First-principles data

Dy2Se2S(010) surface [Immm, no. 71]; r²SCAN+rVV10; surface energy γ: 0.6 J/m2
SnS2O6F2 [P21/c], (10-4) surface; r²SCAN+rVV10; surface energy γ: 0.2 J/m2
YRh3C [Pm-3m], (100) surface; r2SCAN; surface energy γ: 1.9 J/m2
ordered Sn0.75Si0.25O2(10-11) surface [P3221, no. 154]; r2SCAN; surface energy γ: 0.6 J/m2